Simulation summary

Calculations on Sr$_6$CoRu$_2$O$_{12}$ in C2/m, monoclinic with r2SCAN+U yield an electron mass (along b) of 17 m_e.
With r2SCAN, we obtain for Sr3Ag4Zn4 in Immm a plasma frequency of 4.68 eV, a rms Fermi velocity of 6.30 ×10⁵ m/s, a resistivity times mean free path of 15.4 ×10⁻¹⁶ Ω m², a lowest plasma frequency of 4.45 eV, a highest plasma frequency of 5.10 eV and a resistivity times mean free path along best axis of 13.0 ×10⁻¹⁶ Ω m².
With r2SCAN, we obtain for K$_2$TiOS$_2$ in C2/c, monoclinic a mean electron mass of 1.70 electron masses.
Calculations on Ti$_2$Ni$_3$In$_2$ in R$\bar{3}$m, rhombohedral with r2SCAN yield an elastic constant (C11) of 211 GPa, an elastic constant (C12) of 96.9 GPa, an elastic constant (C13) of 76.8 GPa, an elastic constant (C33) of 193 GPa, an elastic constant (C44) of 47.8 GPa and an elastic constant (C14) of -2.2 GPa.
With r2SCAN, we obtain for Au6AlSn in C2/m a colour CIELAB (L*) of 86, a colour CIELAB (a*) of 1, a colour CIELAB (b*) of 3 and a colour CIELAB (C*) of 4.
With r2SCAN+rVV10, we obtain for AgBi$_5$Te$_8$ in F$\bar{4}$3m, cubic a calculated least direct gap of 1.16 eV and a calculated band gap with spin-orbit coupling of 0.54 eV.
With r2SCAN+U, we obtain for VSbF5 in C2/c a shear modulus of 14.1 GPa, a Young's modulus of 37.8 GPa, a Poisson ratio of 0.34, a density of 4.17 g/cm³, a hydrostatic bulk modulus of 32.9 GPa and a universal anisotropy index of 17.
With r2SCAN+U, we obtain for SnVSbO$_6$ in P$\bar{3}$1c, trigonal an electron density of states mass of 0.33 m_e, an effective density of conduction states at 300 K of 4.8e+18 per cm³, a distance to the next conduction band of its spin of 0.52 eV, a hole mass of 5.5 m_e, a hole density of states mass of 13 m_e and an effective density of valence states at 300 K of 1.1e+21 per cm³.